DFT results

Ga incorporated on the Si sublattice (Ga_Si) (site 2 of 5) in GeSi5 (P-6m2, #187) (substituted fraction x = 1/40) was studied in PBEsol (remark: doubtful: the moment doesn't fit the electron count, so bands are partly filled on this k-mesh), where its net magnetic moment of the simulation cell (spin only) equals 0.555 μB and its maximum atom-resolved spin moment equals 0.042 μB.
Within r2SCAN, Si incorporated on the In sublattice (Si_In) (site 2 of 2) in KInBr3 (P-3, #147) (substituted fraction x = 1/8) is found to have a net magnetic moment of the simulation cell (spin only) of 1 μB and a maximum atom-resolved spin moment of 0.240 μB.
Within r²SCAN+rVV10, a neutral He interstitial (He_i) in K2FeO6I (Fm-3m, #225) (periodic cell with 40 atoms) (remark: not the ground state) is found to have a net magnetic moment of the simulation cell (spin only) of 20 μB and a maximum atom-resolved spin moment of 4.027 μB.
Within r²SCAN0, Br incorporated on the S sublattice (Br_S) (next to 3 Mo) in WMoSTe3 (P3m1, #156) (substituted fraction x = 1/6) (remark: doubtful: a missing or small moment may come from starting with too little spin, or none) is found to have a net magnetic moment of the simulation cell (spin only) of 0.000 μB and a maximum atom-resolved spin moment of 0.005 μB.
Neutral Al on the Ge site (Al_Ge) in GeAl2O4 (Ama2, #40) (periodic cell with 42 atoms) was studied in PBEsol, where its net magnetic moment of the simulation cell (spin only) equals 1 μB and its maximum atom-resolved spin moment equals 0.118 μB.
Within r2SCAN, a neutral vacant In site (Va_In) (site 3 of 3) in In3Ga4P6As (Cm, #8) (periodic cell with 28 atoms) (remark: doubtful: the moment doesn't fit the electron count, so bands are partly filled on this k-mesh) is found to have a net magnetic moment of the simulation cell (spin only) of 1.881 μB and a maximum atom-resolved spin moment of 0.435 μB.
Within LDA, Ru substituting for Mg in MgC2 (P42/mnm) (25% Ru) (remark: doubtful) is found to have a net magnetic moment of the simulation cell (spin only) of 0.361 μB and a maximum atom-resolved spin moment of 0.252 μB.
Pb incorporated on the Na sublattice (Pb_Na) (site 1 of 2) in Na2LiTlCl6 (R3, #146) (substituted fraction x = 1/6) was studied in MS-B86bl, where its net magnetic moment of the simulation cell (spin only) equals 0.999 μB and its maximum atom-resolved spin moment equals 0.343 μB.
Pb incorporated on the Ga sublattice (Pb_Ga) in KGaPo2 (I4/mcm, #140) (substituted fraction x = 1/8) was studied in r2SCAN (remark: doubtful), where its net magnetic moment of the simulation cell (spin only) equals 0.500 μB and its maximum atom-resolved spin moment equals 0.051 μB.
A neutral H interstitial in MoZnInF6 (P312) (27-atom cell) was studied in PBEsol, where its net magnetic moment of the simulation cell (spin only) equals 8 μB and its maximum atom-resolved spin moment equals 1.913 μB.
Sc incorporated on the Pb sublattice (Sc_Pb) in tetragonal perovskite PbTiO3 (substituted fraction x = 1/8) was studied in r²SCAN+rVV10, where its net magnetic moment of the simulation cell (spin only) equals 1 μB and its maximum atom-resolved spin moment equals 0.149 μB.
Within mTASK, Ga incorporated on the Zn sublattice (Ga_Zn) in ZnTiF6 (R-3, #148) (substituted fraction x = 1/4) is found to have a net magnetic moment of the simulation cell (spin only) of 1 μB and a maximum atom-resolved spin moment of 0.324 μB.